Computed values

[PBEsol] Nb5Al (Cmmm): computed band gap = 0.0 eV
[HSE06] V₅RhSi₂ (P-4m2, No. 115), neutral vacancy on the vanadium sublattice (v_V) (site 1 of 2), cell size N_atoms = 32: electronic DOS in a window of about ±0.4 eV centered on the Fermi energy = 0.551 states/eV per atom
[r²SCAN+rVV10] manganese pyrovanadate (P-1, No. 2), neutral vacancy on the vanadium sublattice (v_V), cell size N_atoms = 66: cell spin magnetic moment = 55 Bohr magnetons, largest on-site spin moment = 4.187 Bohr magnetons
[PBEsol] Y3GaN (R-3m): electronic DOS in a window of about ±0.4 eV centered on the Fermi energy = 0.359 states/eV per atom
[optB88-vdW] Nb3Mo2CrC4N2 (C2/m) (remark: not the ground state; doubtful): computed band gap = 0.0 eV
[r²SCAN+rVV10] NiCu (P63/mmc), neutral Cu vacancy, 36-atom cell, Cu-rich (remark: doubtful: it includes the strain energy of another functional's geometry): formation enthalpy = 1.5 eV
[EAM (force field)] PdNiAu₆ (I4/mmm, No. 139): elastic constant C44 = 51.29 GPa, Voigt-Reuss-Hill Poisson ratio ν_VRH = 0.406, polycrystalline longitudinal elastic wave velocity vl = 3.498 km s⁻¹, polycrystalline transverse sound velocity = 1.391 km s⁻¹, Debye characteristic temperature from elastic data = 186.1 K
[PBEsol] copper germanate, lithium on the copper site (Li_Cu) in a sheet, 1 of 6 replaced: substitutional energy = -2.5 eV
[r²SCAN] SrRu2SiP (I4mm): electronic DOS in a window of about ±0.4 eV centered on the Fermi energy = 0.416 states/eV per atom
[r²SCAN] Au₄Ag₂CdSn₂ (Cm, No. 8): cell volume per atom = 20 Å³ per atom
[PBEsol+D3(BJ)] (010)-oriented Bi₃PS₃ surface (P2₁/m, No. 11), d_slab = 4.1 Å: E_vac − E_VBM = 5.2 eV
[r²SCAN] TaW₂MoAs₆ (Cm, No. 8), neutral antisite tantalum on the tungsten sublattice (Ta_W) (6-fold site), cell size N_atoms = 30: electronic DOS in a window of about ±0.4 eV centered on the Fermi energy = 0.395 states/eV per atom
[WC] Rb₃MgH₅ (I4/mcm, No. 140), gold on the magnesium site (Au_Mg), 1 of 4 replaced (remark: doubtful: it includes the strain energy of another functional's geometry): substitutional energy = 1.0 eV
[MACE-MPA-0 (machine-learned potential)] LuH₂Br, neutral vacancy on the lutetium sublattice (V_Lu) in a sheet, 32-atom simulation cell, with respect to the elemental phases: formation enthalpy = 4.5 eV
[r²SCAN+rVV10] Mg₃Cd₃S₅Te (Cm, No. 8), neutral vacancy on the sulfur sublattice (V_S) (site 5 of 5), 36-atom simulation cell, with respect to the elemental phases: formation enthalpy = 3.8 eV
[OFR2] (110)-oriented Ti₂Rh surface (I4/mmm, No. 139), d_slab = 10.7 Å: computed band gap = 0.0 eV [observed: bulk Ti2Rh (phase not stated): band gap = 0 eV (a metal, no gap)]
[SOGGA] Ba₃Ti₂PbO₉ (P-3m1, No. 164), nitrogen on the oxygen site (N_O) (next to 2 Ti), 1 of 18 replaced: cell spin magnetic moment = 1 Bohr magnetons, largest on-site spin moment = 0.499 Bohr magnetons
[PBEsol] LaTi2Zn9 (C2/m): electronic DOS in a window of about ±0.4 eV centered on the Fermi energy = 0.590 states/eV per atom, DOS spin polarization near EF = -11.24 %, largest on-site spin moment = 0.870 Bohr magnetons
[HSE12s] TaMo₃S₇Te (P3m1, No. 156), antimony on the sulfur site (Sb_S) (site 1 of 7), 1 of 28 replaced: electronic DOS in a window of about ±0.4 eV centered on the Fermi energy = 0.142 states/eV per atom
[PBEsol] SnGe₄Si (Cm, No. 8), neutral antisite tin on the germanium sublattice (Sn_Ge) (site 8 of 8), cell size N_atoms = 36: avg. 1NN radial relaxation around the defect (+ outward, − inward) = 0.123 Å, greatest distance moved by any host atom = 0.135 Å
[rev-vdW-DF2] Cd₄ZnTe₅ (Cm, No. 8): orientationally averaged effective hole mass (harmonic average) = 0.133 m_0
[r²SCAN+D3(BJ)] K2GeF6 (Fm-3m), (110) surface, 11.6 Å film: electron affinity (EA) = 1.8 eV
[DD-r²SCANH] Ca₃Zr₃Te₃S₂O₁₆ (P1, No. 1), dopants on nearby sites: computed largest spacing between adjacent energy levels near the Fermi level = 3.131 eV, computed HOMO-LUMO energy gap ΔEHL = 3.131 eV
[PBEsol] (001)-oriented MgScNi surface (Cmcm, No. 63), d_slab = 5.7 Å: γ_surf = 1.4 J/m²